Calculated properties

At the TASK level, an N vacancy near the SiO$_2$/polar-GaN interfaces (depth 1.3 Å in the GaN, Ga-polar (0001) face against SiO$_2$, interface 1) (remark: one site in one model; the defect moves or rebonds away from this site; includes a wider rearrangement of the stack; an unsure charge correction; the same calculation in HSE06 missed its lab check) shows an E(+3/+1) − E$_V$, with E$_V$ of GaN of 1.77 eV.
At the rev-vdW-DF2 level, Rh(acac)3* → Rh(acac)2* + acac* on O-precovered Rh(211) (5.6 O/nm²) (1.78 nm² cell, acac: acetylacetonate) (remark: this method missed its lab check on clean surfaces' barriers; DFT didn't follow the whole path) shows an activation barrier relative to the adsorbed reactant of 1.15 eV.
According to optB88-vdW//rev-vdW-DF2, Al(C2H5)2Br adsorbed on Al-terminated D023-ZrAl3(110) (remark: the same calculation in rev-vdW-DF2 missed its lab check on binding energies; some starts fell apart, so it may be short-lived) has an adsorption Gibbs free energy ΔG$_{ads}$(T, p) at T = 200 °C and p = 10 Pa, harmonic approximation of -0.31 eV, an adsorption Gibbs free energy ΔG$_{ads}$(T, p) at T = 300 °C and p = 10 Pa, harmonic approximation of -0.03 eV and an adsorption Gibbs free energy ΔG$_{ads}$(T, p) at T = 400 °C and p = 10 Pa, harmonic approximation of 0.24 eV.
At the r2SCAN+rVV10 level, the band of the twist of BH2 bonded to two Ge (mixed with the wag of H bonded to B and Ge; one mode per cell) at the reacting site after the step B2H6(g) → BH3* + BH3(g) (at two bonded surface atoms (bare Ge and bare Ge)) on Si(110) with adsorbed H covering the rest of the surface (1.3 nm² supercell) (remark: the product may have lower forms) shows a harm. freq. of 948 cm^-1 and a harmonic frequency with H replaced by D of 686 cm^-1.
According to rev-vdW-DF2 on r2SCAN+rVV10 geometries, the reaction Ge-O + NH3 → Ge-NH2 + H-O of one molecule with one Ge-O bond in amorphous phase of GeO$_2$ (breaking one 1.77 Å bond, chosen for its low saddle-point energy, between an attacked Ge with 4 O ligands and a leaving O linking 2 Ge at an angle of 114°) (remark: barely checked against measurements; a learned potential made the glass; probably about 0.2 eV too low, to judge by coupled cluster on molecules) has a barrier height ΔE‡ relative to the infinitely separated molecule and glass of -0.13 eV and a barrier height from the molecule's lowest-energy configuration adjacent to the bond of 0.51 eV.
According to LAK on r2SCAN geometries, an In atom (bonded to 5 O and 1 H; to 6 O without the defect; 2.19 Å from the defect) at an O vacancy holding two H (charge +2; as one H on metal and a hydroxyl; the missing O was bonded to 2 In and 2 Ga; nearest metals Ga at 1.9 Å, In at 2.2 Å, In at 2.3 Å, Ga at 3.3 Å and Ga at 3.5 Å) in amorphous In-Ga-O with In:Ga = 2:1 (remark: such values missed their lab check, which had only other elements; a learned potential made the glass) has an indium-115 quadrupolar coupling C_Q of 293 MHz.
At the rev-vdW-DF2 level, the band of the Si-O stretch of O bonded to Hf and Si (mixed with the symmetric Hf-O stretch of O bonded to Hf and Si; motion of the slab's own bonds; the higher in wavenumber of 2 such; one mode per cell) at the reacting site after the step (O)2HfCl2* + H2O → (O)2HfCl(OH)* + HCl (earlier: HfCl4 binds at O-H and loses Cl as HCl, then the grafted group loses Cl as HCl to another O-H) on OH-terminated amorphous SiO$_2$ (4.1 OH nm⁻²) (1.5 nm² supercell) (remark: not checked against measurements; one small patch, and a learned potential made the glass; the product may have lower forms) shows an infrared band strength per cell for out-of-plane polarisation of 310 km/mol.
At the r2SCAN level, an O atom (bonded to 1 In and 2 Ga; 2.77 Å from the defect) at an O vacancy holding two H (charge 0; as two H on metals; the missing O was bonded to 2 Ga and 1 Zn; nearest metals Ga at 1.6 Å, Ga at 2.1 Å, Zn at 2.1 Å, Ga at 3.2 Å and In at 3.5 Å) in In-Ga-Zn oxide (amorphous, 10:1:1 metal atomic ratio) (remark: not checked against measurements; a learned potential made the glass; includes a lasting rearrangement of the glass; with the core hole its sign may differ) shows an initial-state O 1s binding energy relative to the average for oxygen in the defect-free film of -0.20 eV and an initial-state O 1s core-level binding energy shift relative to the same atom in the defect-free structure of -0.16 eV.
At the LAK with a full core hole on r2SCAN geometries level, an O atom (neighbours In at 2.11 Å (which has 5 O), In at 2.19 Å (6 O), In at 2.31 Å (6 O), In at 2.34 Å (6 O), In at 2.62 Å (6 O); 2.44 Å from the defect) at an O vacancy (charge +2; the missing O was bonded to 3 In; nearest metals In at 2.2 Å, In at 2.3 Å, In at 2.4 Å, In at 3.1 Å and In at 3.2 Å) in In$_2$O$_3$ (amorphous) (broadening = 1 eV, energy calibrated to expt. ZnO peak) (remark: such values missed their lab check; a learned potential made the glass) shows an oxygen K-edge XAS onset (0.25 Mb cross-section threshold) of 531.60 eV, a center of mass of the O K-edge XAS spectrum between 528 and 548 eV of 538.00 eV, a position of the 1st of 2 absorption peaks at the O K edge of 533.6 eV and an absorption peak position E$_{peak}$ at the O K edge (peak 2 of 2) of 538.7 eV.
At the r2SCAN with semicore states level, the 36 Zn atoms in amorphous In-Ga-Zn oxide (In:Ga:Zn = 1:1:2) (defect-free, quenched sample 8) (remark: such values missed their lab check; a learned potential made the glass) shows a ⁶⁷Zn C_Q magnitude averaged over all sites of 22.8 MHz, a mean absolute value of C_Q (e²qQ/h) for ⁶⁷Zn in the 29 ZnO4 polyhedra of 22.5 MHz and a mean absolute value of C_Q (e²qQ/h) for ⁶⁷Zn in the 7 ZnO5 polyhedra of 23.6 MHz.
At the optB88-vdW//rev-vdW-DF2 level, SiH$_3$SiH$_2$SiH$_2$* on Co/Si-terminated CoSi(100) bearing 3.2 pre-adsorbed N,N′-dimethylacetamidinate (Me-amd) ligands per nm² (1.56 nm² cell, Me-amd: N,N'-dimethylacetamidinate) (remark: the same calculation in rev-vdW-DF2 missed its lab check on clean surfaces; an adsorbate has partly split; an adsorbed state may be short-lived; the layer has a lower arrangement that the search missed; the clean surface was searched harder than the layer; the clean surface's cell may differ in width) shows a change in E$_{ads}$ with respect to the pristine surface (positive = less strongly bound) of 2.28 eV.
At the G0W0@ωB97X-D3(BJ)//ωB97X-D3(BJ) level, gaseous Si(CH2Ph)F3 (name: (benzyl)trifluorosilane) (remark: not checked against measurements) shows a binding energy of the occupied level numbered 21 from the HOMO, degenerate sets counted once of 22.5 eV, a binding energy of the occupied level numbered 22 from the HOMO, degenerate sets counted once of 23.7 eV, a binding energy of the occupied level numbered 23 from the HOMO, degenerate sets counted once of 24.7 eV, a binding energy of the occupied level numbered 24 from the HOMO, degenerate sets counted once of 26.8 eV, a binding energy of the occupied level numbered 25 from the HOMO, degenerate sets counted once of 37.6 eV and a binding energy of the occupied level numbered 26 from the HOMO, degenerate sets counted once of 38.4 eV.